Simulation summary

| Formula | Space group | Method | Mean Ba Bader volume [Å^3] | Mean Re Bader volume [Å^3] | Mean O Bader volume [Å^3] | Mean N Bader volume [Å^3] |
|---|---|---|---|---|---|---|
| Ba6Re2ON6 | R-3 | r²SCAN | 26.6 | 22.4 | 15.9 | 17.6 |